Relaxed structures from a DFT study of these cases:
- tetrakis(ethylmethylamido)hafnium adsorbed on α-cristobalite SiO2(101) with 4.9 Si-H per nm²
- the reaction Si-H* + Hf(NEtMe)4 → Si-NEtMe* + HfH(NEtMe)3 (Hf(NEtMe)4 = tetrakis(ethylmethylamido)hafnium) on α-cristobalite SiO2(101) with 4.9 Si-H per nm²
- the reaction Si-H* + Hf(NEtMe)4 → Si-Hf(NEtMe)3* + HNEtMe (Hf(NEtMe)4 = tetrakis(ethylmethylamido)hafnium) on α-cristobalite SiO2(101) with 4.9 Si-H per nm²

They can include metastable forms and reference structures, such as a clean host or a free molecule. Learned potentials proposed many of the starting structures, and made any amorphous part.

A slab (C3H23NO56Si32), relaxed in r2SCAN+rVV10 with the first 40 atoms held:
115
Lattice="12.8567 0 0 -2.0524 12.6918 0 0 0 30" pbc="T T F"
H 7.08 2.814 6
H 3.353 5.987 6
H -0.375 9.16 6
H 8.755 12.333 6
H 1.73 0.184 6.474
H 10.859 3.357 6.474
H 7.132 6.53 6.474
H 3.405 9.703 6.474
O 5.86 1.102 7.332
O 2.133 4.275 7.332
O 11.262 7.448 7.332
O 7.535 10.621 7.332
Si 6.589 2.542 7.355
Si 2.862 5.715 7.355
Si -0.866 8.888 7.355
Si 8.264 12.061 7.355
Si 2.254 0.294 7.843
O 9.266 0.518 7.774
Si 11.383 3.467 7.843
O 5.539 3.691 7.774
Si 7.656 6.64 7.843
O 1.812 6.864 7.774
Si 3.929 9.813 7.843
O 10.942 10.037 7.774
O 0 2.816 7.898
O 9.129 5.989 7.898
O 5.402 9.162 7.898
O 1.675 12.335 7.898
Si 5.232 0.017 8.345
O 2.383 1.84 8.29
Si 1.505 3.19 8.345
O 11.512 5.013 8.29
Si 10.634 6.363 8.345
O 7.785 8.186 8.29
Si 6.907 9.536 8.345
O 4.058 11.358 8.29
O 7.806 2.577 8.414
O 4.078 5.75 8.414
O 0.351 8.923 8.414
O 9.48 12.096 8.414
Si 9.103 1.718 8.847
Si 5.376 4.892 8.844
Si 1.649 8.066 8.845
Si 10.779 11.238 8.846
O 10.408 2.673 8.865
O 6.68 5.847 8.866
O 2.954 9.019 8.866
O -0.774 12.193 8.865
O 5.259 0.657 9.826
O 1.542 3.817 9.835
O 10.672 6.988 9.835
O 6.921 10.166 9.835
O 8.903 1.121 10.331
O 5.178 4.292 10.328
O 1.445 7.474 10.331
O 10.589 10.645 10.334
Si 4.739 0.386 11.325
O 0.25 2.1 11.325
Si 0.989 3.536 11.322
O 9.386 5.271 11.332
Si 10.128 6.706 11.326
Si 6.407 9.904 11.342
O 5.675 8.463 11.382
O 1.985 11.624 11.364
O 3.667 1.52 11.747
O -0.057 4.69 11.742
O 9.084 7.861 11.749
Si 9.52 1.264 11.818
Si 5.8 4.44 11.811
Si 2.076 7.615 11.811
Si -1.632 10.795 11.813
O 5.373 11.047 11.804
O 10.993 0.601 11.878
O 7.268 3.774 11.881
O 3.547 6.949 11.856
O -0.154 10.151 11.867
O 9.675 2.818 12.244
O 5.951 5.992 12.238
Si 12.495 0.993 12.338
Si 8.775 4.159 12.339
Si 5.044 7.329 12.347
O 2.229 9.16 12.258
O -1.508 12.345 12.254
O 5.974 0.486 12.356
O 2.198 3.576 12.396
O 11.34 6.747 12.396
O 7.656 9.952 12.369
Si 1.349 10.515 12.357
O 8.552 0.499 12.85
Si 3.508 2.723 12.824
O 4.815 3.676 12.837
Si -0.209 5.889 12.825
O 1.101 6.837 12.836
Si 8.94 9.073 12.819
O 10.263 10.003 12.842
Si 5.162 12.263 12.862
H 12.518 1.509 13.715
H 8.799 4.669 13.719
H 5.038 7.79 13.743
H 1.351 11.011 13.741
H 3.323 2.194 14.18
H -0.396 5.358 14.18
H 8.727 8.553 14.175
H 5.884 9.914 14.261
N 4.787 11.678 14.405
H 5.435 0.487 14.825
C 5.598 10.635 15.028
H 7.521 11.63 15.021
C 4.046 12.495 15.354
H 4.961 10.092 15.737
C 6.854 11.139 15.732
H 6.746 0.402 16.006
H 3.428 11.852 15.989
H 7.392 10.306 16.189
H 6.613 11.853 16.521

A molecule (C9H25HfN3), relaxed in r2SCAN+rVV10:
38
C9H25HfN3
H 0.155 0.659 -2.315
Hf 0.193 0.011 -0.558
C -2.81 -1.98 -2.149
C -2.332 -1.326 -0.857
N -0.955 -1.637 -0.491
C -0.726 -3.02 -0.143
H -2.813 -3.068 -2.066
H -2.159 -1.698 -2.977
H -3.828 -1.664 -2.383
H -2.419 -0.232 -0.971
H -3.009 -1.597 -0.031
H -1.414 -3.352 0.648
H 0.293 -3.145 0.227
H -0.857 -3.699 -0.995
C 2.612 0.593 2.038
C 3.075 -0.351 0.946
N 2.08 -0.528 -0.087
C 2.523 -1.441 -1.13
H 1.682 0.241 2.49
H 2.434 1.592 1.639
H 3.367 0.671 2.822
H 4.01 0.027 0.503
H 3.326 -1.33 1.384
H 1.74 -1.575 -1.894
H 2.759 -2.437 -0.73
H 3.408 -1.067 -1.66
C -0.813 3.784 -0.149
C 0.071 2.699 0.456
N -0.589 1.417 0.653
C -1.622 1.423 1.663
H -0.241 4.7 -0.308
H -1.649 4.027 0.509
H -1.214 3.453 -1.108
H 0.497 3.055 1.408
H 0.933 2.546 -0.218
H -2.472 2.063 1.398
H -1.232 1.778 2.628
H -2.003 0.411 1.808

A slab (C3H23NO56Si32), relaxed in r2SCAN+rVV10 with the first 40 atoms held:
115
Lattice="12.8567 0 0 -2.0524 12.6918 0 0 0 30" pbc="T T F"
H 7.08 2.814 6
H 3.353 5.987 6
H -0.375 9.16 6
H 8.755 12.333 6
H 1.73 0.184 6.474
H 10.859 3.357 6.474
H 7.132 6.53 6.474
H 3.405 9.703 6.474
O 5.86 1.102 7.332
O 2.133 4.275 7.332
O 11.262 7.448 7.332
O 7.535 10.621 7.332
Si 6.589 2.542 7.355
Si 2.862 5.715 7.355
Si -0.866 8.888 7.355
Si 8.264 12.061 7.355
Si 2.254 0.294 7.843
O 9.266 0.518 7.774
Si 11.383 3.467 7.843
O 5.539 3.691 7.774
Si 7.656 6.64 7.843
O 1.812 6.864 7.774
Si 3.929 9.813 7.843
O 10.942 10.037 7.774
O 0 2.816 7.898
O 9.129 5.989 7.898
O 5.402 9.162 7.898
O 1.675 12.335 7.898
Si 5.232 0.017 8.345
O 2.383 1.84 8.29
Si 1.505 3.19 8.345
O 11.512 5.013 8.29
Si 10.634 6.363 8.345
O 7.785 8.186 8.29
Si 6.907 9.536 8.345
O 4.058 11.358 8.29
O 7.806 2.577 8.414
O 4.078 5.75 8.414
O 0.351 8.923 8.414
O 9.48 12.096 8.414
Si 9.103 1.718 8.847
Si 5.376 4.891 8.845
Si 1.649 8.065 8.845
Si 10.779 11.238 8.846
O 10.408 2.673 8.865
O 6.68 5.847 8.865
O 2.953 9.019 8.865
O -0.774 12.193 8.865
O 5.259 0.658 9.826
O 1.543 3.818 9.835
O 10.672 6.988 9.836
O 6.922 10.166 9.835
O 8.903 1.121 10.331
O 5.177 4.291 10.328
O 1.445 7.474 10.331
O 10.589 10.645 10.334
Si 4.744 0.384 11.327
O 0.26 2.094 11.325
Si 0.994 3.533 11.323
O 9.393 5.266 11.331
Si 10.131 6.703 11.327
Si 6.41 9.9 11.342
O 5.681 8.458 11.38
O 1.994 11.62 11.367
O -0.056 4.682 11.747
Si 9.524 1.26 11.817
O 3.67 1.514 11.752
Si 5.804 4.437 11.811
Si 2.079 7.611 11.811
O 9.085 7.855 11.754
Si -1.63 10.791 11.813
O 5.375 11.041 11.808
O 10.999 0.6 11.87
O 7.273 3.772 11.874
O 3.55 6.947 11.851
O -0.15 10.149 11.862
O 9.677 2.814 12.247
O 5.953 5.988 12.24
Si 12.499 0.99 12.336
Si 8.778 4.156 12.337
Si 5.046 7.326 12.345
O 2.231 9.155 12.262
O -1.506 12.341 12.258
O 5.982 0.487 12.353
O 2.205 3.575 12.395
O 11.345 6.745 12.394
O 7.66 9.948 12.369
Si 1.352 10.512 12.357
O 8.56 0.491 12.849
Si 3.513 2.721 12.826
O 4.823 3.67 12.838
Si -0.206 5.885 12.827
O 1.107 6.831 12.836
Si 8.943 9.069 12.821
O 10.268 9.997 12.84
Si 5.166 12.26 12.862
H 12.517 1.507 13.713
H 8.798 4.667 13.717
H 5.038 7.788 13.74
H 1.35 11.008 13.741
H 3.326 2.195 14.183
H -0.395 5.358 14.182
H 8.73 8.552 14.178
H 5.868 9.905 14.257
N 4.788 11.679 14.405
H 5.486 0.533 14.825
C 5.586 10.626 15.027
H 7.515 11.607 15.029
C 4.049 12.498 15.354
H 4.941 10.085 15.731
C 6.844 11.114 15.736
H 6.753 0.357 16.042
H 3.384 11.865 15.951
H 7.377 10.274 16.187
H 6.609 11.823 16.531

A slab (C9H39HfN3O56Si32), relaxed in r2SCAN+rVV10 with the first 40 atoms held:
140
Lattice="12.8567 0 0 -2.0524 12.6918 0 0 0 30" pbc="T T F"
H 7.08 2.814 6
H 3.353 5.987 6
H -0.375 9.16 6
H 8.755 12.333 6
H 1.73 0.184 6.474
H 10.859 3.357 6.474
H 7.132 6.53 6.474
H 3.405 9.703 6.474
O 5.86 1.102 7.332
O 2.133 4.275 7.332
O 11.262 7.448 7.332
O 7.535 10.621 7.332
Si 6.589 2.542 7.355
Si 2.862 5.715 7.355
Si -0.866 8.888 7.355
Si 8.264 12.061 7.355
Si 2.254 0.294 7.843
O 9.266 0.518 7.774
Si 11.383 3.467 7.843
O 5.539 3.691 7.774
Si 7.656 6.64 7.843
O 1.812 6.864 7.774
Si 3.929 9.813 7.843
O 10.942 10.037 7.774
O 0 2.816 7.898
O 9.129 5.989 7.898
O 5.402 9.162 7.898
O 1.675 12.335 7.898
Si 5.232 0.017 8.345
O 2.383 1.84 8.29
Si 1.505 3.19 8.345
O 11.512 5.013 8.29
Si 10.634 6.363 8.345
O 7.785 8.186 8.29
Si 6.907 9.536 8.345
O 4.058 11.358 8.29
O 7.806 2.577 8.414
O 4.078 5.75 8.414
O 0.351 8.923 8.414
O 9.48 12.096 8.414
Si 9.103 1.717 8.847
Si 5.377 4.891 8.844
Si 1.65 8.066 8.844
Si 10.779 11.239 8.844
O 10.407 2.673 8.865
O 6.68 5.846 8.866
O 2.954 9.018 8.866
O -0.775 12.194 8.866
O 5.262 0.659 9.823
O 1.535 3.817 9.836
O 10.676 6.981 9.838
O 6.929 10.165 9.837
O 8.896 1.119 10.326
O 5.173 4.296 10.331
O 1.449 7.479 10.334
O 10.581 10.646 10.331
Si 4.737 0.372 11.32
O 0.226 2.11 11.329
Si 0.976 3.54 11.321
O 9.367 5.269 11.331
Si 10.11 6.703 11.32
O 5.641 8.453 11.323
Si 6.367 9.905 11.33
O 1.927 11.63 11.314
O 3.669 1.52 11.734
O -0.059 4.706 11.74
O 9.066 7.868 11.715
Si 9.494 1.252 11.821
Si 5.786 4.444 11.818
Si 2.059 7.633 11.822
Si -1.665 10.8 11.818
O 5.328 11.045 11.774
O 10.974 0.597 11.881
O 7.252 3.777 11.903
O 3.525 6.962 11.907
O -0.192 10.143 11.898
O 9.658 2.811 12.244
O 5.932 5.997 12.246
Si 12.472 0.998 12.337
Si 8.765 4.154 12.342
Si 5.041 7.345 12.332
O 2.206 9.183 12.261
Si 1.318 10.537 12.336
O -1.528 12.351 12.257
O 5.945 0.422 12.375
O 2.185 3.571 12.395
O 11.31 6.745 12.405
O 7.591 9.915 12.396
O 8.53 0.488 12.85
Si 3.497 2.716 12.812
O 4.797 3.681 12.843
Si -0.228 5.901 12.826
O 1.069 6.868 12.844
Si 8.903 9.06 12.802
O 10.208 10.019 12.834
Si 5.149 12.196 12.955
H 12.495 1.513 13.716
H 8.803 4.665 13.723
H 5.092 7.847 13.715
H 1.353 11.06 13.712
H 8.73 8.503 14.149
H 3.304 2.182 14.167
H -0.407 5.364 14.18
H 5.614 1.198 14.764
H 6.686 2.563 15.024
H 2.517 9.115 15.003
H 4.256 9.262 15.235
H 7.533 12.121 15.339
H 8.243 10.516 15.375
C 6.101 1.795 15.549
C 3.284 9.427 15.722
Hf 4.847 11.777 15.675
H 6.533 8.001 15.912
C 7.671 11.233 15.974
H 3.613 0.403 16.136
H 5.303 2.293 16.116
H 1.047 10.668 16.126
N 3.126 10.823 16.112
N 6.934 0.96 16.403
N 6.384 10.709 16.4
H 8.119 8.484 16.518
H 3.239 8.751 16.588
C 7.075 8.338 16.798
C 1.856 11.054 16.766
H 8.293 11.532 16.83
H 8.215 2.48 17.067
C 1.61 12.519 17.062
C 6.458 9.618 17.352
C 7.538 1.715 17.479
H 7.039 7.544 17.547
H 0.665 12.649 17.592
H 4.465 0.242 17.678
H 5.444 9.409 17.705
H 1.808 10.465 17.697
H 9.116 0.321 17.977
H 6.748 2.27 18.011
H 7.034 9.944 18.234
C 8.285 0.835 18.461
H 7.621 0.077 18.883
H 8.687 1.433 19.28

A slab (C9H39HfN3O56Si32), relaxed in r2SCAN+rVV10 with the first 40 atoms held:
140
Lattice="12.8567 0 0 -2.0524 12.6918 0 0 0 30" pbc="T T F"
H 7.08 2.814 6
H 3.353 5.987 6
H -0.375 9.16 6
H 8.755 12.333 6
H 1.73 0.184 6.474
H 10.859 3.357 6.474
H 7.132 6.53 6.474
H 3.405 9.703 6.474
O 5.86 1.102 7.332
O 2.133 4.275 7.332
O 11.262 7.448 7.332
O 7.535 10.621 7.332
Si 6.589 2.542 7.355
Si 2.862 5.715 7.355
Si -0.866 8.888 7.355
Si 8.264 12.061 7.355
Si 2.254 0.294 7.843
O 9.266 0.518 7.774
Si 11.383 3.467 7.843
O 5.539 3.691 7.774
Si 7.656 6.64 7.843
O 1.812 6.864 7.774
Si 3.929 9.813 7.843
O 10.942 10.037 7.774
O 0 2.816 7.898
O 9.129 5.989 7.898
O 5.402 9.162 7.898
O 1.675 12.335 7.898
Si 5.232 0.017 8.345
O 2.383 1.84 8.29
Si 1.505 3.19 8.345
O 11.512 5.013 8.29
Si 10.634 6.363 8.345
O 7.785 8.186 8.29
Si 6.907 9.536 8.345
O 4.058 11.358 8.29
O 7.806 2.577 8.414
O 4.078 5.75 8.414
O 0.351 8.923 8.414
O 9.48 12.096 8.414
Si 9.103 1.718 8.845
Si 5.377 4.892 8.844
Si 1.65 8.066 8.844
Si 10.778 11.239 8.844
O 10.407 2.674 8.864
O 6.681 5.846 8.866
O 2.954 9.018 8.866
O -0.775 12.193 8.866
O 5.272 0.655 9.828
O 1.531 3.81 9.839
O 10.671 6.981 9.839
O 6.932 10.163 9.835
O 8.897 1.122 10.324
O 5.17 4.3 10.331
O 1.451 7.475 10.333
O 10.574 10.647 10.331
Si 4.723 0.363 11.316
O 0.207 2.109 11.334
Si 0.967 3.535 11.323
O 9.358 5.268 11.328
Si 10.101 6.703 11.32
O 5.631 8.453 11.319
Si 6.357 9.906 11.322
O 1.899 11.628 11.278
O 3.66 1.519 11.722
O -0.063 4.707 11.738
O 9.055 7.865 11.719
O 5.315 11.051 11.743
Si 9.479 1.253 11.824
Si 5.776 4.447 11.82
Si 2.052 7.635 11.824
Si -1.678 10.797 11.821
O 10.957 0.595 11.904
O 7.242 3.78 11.909
O 3.518 6.965 11.922
O -0.208 10.137 11.902
Si 12.46 0.996 12.346
O 9.647 2.812 12.252
Si 8.756 4.157 12.343
O 5.923 5.999 12.253
Si 5.036 7.351 12.337
O 2.198 9.187 12.253
Si 1.307 10.54 12.316
O -1.541 12.348 12.262
O 5.901 0.388 12.407
O 2.172 3.559 12.402
O 11.3 6.741 12.406
O 7.576 9.917 12.393
O 8.495 0.496 12.835
Si 3.491 2.707 12.809
O 4.784 3.682 12.839
Si -0.235 5.9 12.824
O 1.058 6.874 12.843
Si 8.885 9.06 12.803
O 10.191 10.018 12.835
Si 5.132 12.179 12.948
H 12.494 1.511 13.725
H 8.796 4.676 13.721
H 5.095 7.863 13.718
H 1.356 11.083 13.682
H 3.305 2.169 14.163
H -0.411 5.361 14.178
H 8.706 8.508 14.152
H 6.05 2.355 15
H 8.507 10.991 15.028
H 3.807 9.154 15.142
H 7.478 12.411 15.086
H 2.079 9.426 15.243
H 5.215 0.829 15.255
Hf 5.017 11.684 15.646
C 5.875 1.563 15.739
C 7.836 11.56 15.683
H 8.364 2.577 15.801
C 3.011 9.499 15.815
H 1.018 12.406 15.77
N 7.125 0.93 16.144
N 6.724 10.744 16.159
H 0.475 10.77 16.152
H 7.916 9.037 16.348
N 3.285 10.851 16.268
H 5.571 8.244 16.483
H 8.434 11.961 16.514
C 8.134 1.863 16.608
H 5.314 1.986 16.582
C 0.93 11.669 16.571
H 2.956 8.789 16.653
H 9.051 1.304 16.807
C 7.183 9.61 16.934
C 2.293 11.378 17.193
H 0.249 12.064 17.327
C 6.047 8.699 17.354
H 2.691 12.301 17.629
H 6.881 3.283 17.684
H 7.723 9.971 17.823
C 7.739 2.633 17.864
H 5.284 9.255 17.907
H 6.415 7.896 17.993
H 2.166 10.671 18.028
H 8.567 3.264 18.192
H 7.486 1.946 18.673

A slab (C12H48HfN4O56Si32), relaxed in r2SCAN+rVV10 with the first 40 atoms held:
153
Lattice="12.8567 0 0 -2.0524 12.6918 0 0 0 30" pbc="T T F"
H 7.08 2.814 6
H 3.353 5.987 6
H -0.375 9.16 6
H 8.755 12.333 6
H 1.73 0.184 6.474
H 10.859 3.357 6.474
H 7.132 6.53 6.474
H 3.405 9.703 6.474
O 5.86 1.102 7.332
O 2.133 4.275 7.332
O 11.262 7.448 7.332
O 7.535 10.621 7.332
Si 6.589 2.542 7.355
Si 2.862 5.715 7.355
Si -0.866 8.888 7.355
Si 8.264 12.061 7.355
Si 2.254 0.295 7.843
O 9.267 0.518 7.774
Si 11.383 3.467 7.843
O 5.539 3.691 7.774
Si 7.656 6.64 7.843
O 1.812 6.864 7.774
Si 3.929 9.813 7.843
O 10.941 10.037 7.774
O 0 2.816 7.898
O 9.129 5.989 7.898
O 5.402 9.162 7.898
O 1.675 12.335 7.898
Si 5.232 0.017 8.345
O 2.383 1.84 8.29
Si 1.505 3.19 8.345
O 11.512 5.013 8.29
Si 10.634 6.363 8.345
O 7.785 8.186 8.29
Si 6.907 9.536 8.345
O 4.058 11.358 8.29
O 7.806 2.577 8.414
O 4.078 5.75 8.414
O 0.351 8.923 8.414
O 9.481 12.096 8.414
Si 9.104 1.72 8.842
Si 5.377 4.892 8.846
Si 1.649 8.065 8.845
Si 10.779 11.239 8.845
O 10.408 2.674 8.865
O 6.681 5.847 8.865
O 2.953 9.019 8.865
O -0.774 12.192 8.865
O 5.259 0.638 9.838
O 1.535 3.818 9.834
O 10.664 6.984 9.838
O 6.942 10.158 9.836
O 8.894 1.128 10.325
O 5.181 4.298 10.332
O 1.446 7.473 10.331
O 10.575 10.647 10.331
Si 4.7 0.36 11.326
O 0.231 2.095 11.309
Si 0.967 3.534 11.316
O 9.343 5.268 11.313
Si 10.093 6.701 11.319
O 5.616 8.446 11.309
Si 6.368 9.878 11.317
O 1.893 11.622 11.327
O 3.66 1.524 11.741
O -0.082 4.689 11.73
O 9.048 7.859 11.732
O 5.329 11.041 11.723
Si 9.504 1.274 11.812
Si 5.774 4.451 11.828
Si 2.045 7.621 11.825
Si -1.682 10.791 11.824
O 10.974 0.612 11.88
O 7.239 3.779 11.932
O 3.512 6.952 11.91
O -0.214 10.125 11.908
Si 12.48 1 12.337
O 9.65 2.824 12.254
Si 8.755 4.17 12.349
O 5.923 6.004 12.255
Si 5.022 7.348 12.342
O 2.191 9.171 12.261
O -1.54 12.34 12.266
O 5.904 0.383 12.402
O 2.166 3.567 12.398
O 11.292 6.726 12.405
O 7.566 9.898 12.403
Si 1.295 10.518 12.352
O 8.52 0.501 12.824
Si 3.48 2.72 12.825
O 4.772 3.693 12.837
Si -0.246 5.881 12.823
O 1.05 6.849 12.833
Si 8.883 9.051 12.823
O 10.182 10.014 12.83
Si 5.169 12.227 12.825
H 12.513 1.532 13.708
H 8.819 4.695 13.722
H 5.069 7.876 13.714
H 1.331 11.038 13.727
H 3.289 2.185 14.177
H -0.421 5.337 14.173
H 8.708 8.51 14.176
H 5.01 11.678 14.174
H 8.537 12.245 14.299
H 5.716 1.886 14.712
H 7.466 1.847 14.846
H 10.043 1.809 15.112
H 6.641 4.158 15.07
H 3.674 9.702 15.194
H 7.914 10.859 15.166
H 10.374 10.925 15.35
C 8.406 11.828 15.309
C 6.549 2.022 15.419
H 3.158 11.263 15.849
C 6.538 3.468 15.911
C 9.775 11.613 15.95
H 10.331 12.549 16.031
C 9.981 1.373 16.122
C 3.607 10.304 16.115
N 7.516 12.675 16.078
H 5.605 8.587 16.193
H 5.605 3.714 16.42
N 6.468 1.024 16.467
H 4.354 1.027 16.589
H 10.951 1.526 16.614
H 7.362 3.649 16.606
H 9.248 1.974 16.68
N 4.908 10.495 16.725
H 2.914 9.779 16.79
H 9.668 11.198 16.955
C 5.499 9.22 17.09
H 7.572 9.868 17.107
Hf 5.772 12.322 17.063
C 5.241 1.084 17.239
H 5.154 1.994 17.847
H 4.82 8.671 17.764
C 6.853 9.371 17.765
H 5.183 0.237 17.933
H 7.267 8.394 18.017
H 6.776 9.955 18.685
H 9.775 1.032 18.931
N 6.001 12.563 19.085
H 7.874 2.616 19.31
H 4.523 11.166 19.589
C 8.999 0.804 19.672
C 8.369 2.113 20.145
C 5.14 11.933 20.065
H 9.521 0.325 20.517
H 9.125 2.786 20.556
H 4.458 12.636 20.563
H 7.623 1.939 20.922
H 5.729 11.439 20.855
